1. HfTaMo2 [P4/mmm]: r2SCAN meta-GGA density of states within about 0.2 eV of the Fermi level 1.174 states/eV per atom, mean Fermi velocity 4.803 10⁵ m/s